Li2TaNbO6 (space group Fm-3m) / PBE0@PBE / computed band gap 4.51 eV
ordered Hf0.75Zr0.25O2 (space group No. 215) / PBE / computed band gap 4.31 eV